Q: What does LAK on r²SCAN geometries give for SiGe (space group F-43m) doped with 3.7×10²⁰ cm⁻³ V occupying 1.56% of the Ge sublattice (ordered alloy, periodic dopants in charge state q = 0, undoped lattice parameters from r2SCAN, w/o SOC) (remark: not checked against measurements)?
A: The εv − εF is 0.142 eV and the EC − EF is 1.299 eV.

Q: What does r²SCAN give for ZnSe (space group F-43m) doped with 3.4×10²⁰ cm⁻³ N occupying 1.56% of the Se sublattice (neutral dopants in a periodic supercell, undoped r2SCAN lattice parameters, without SOC) (remark: not checked against measurements)?
A: The EV − EF (undoped host with the same number of holes in jellium) is 0.091 eV.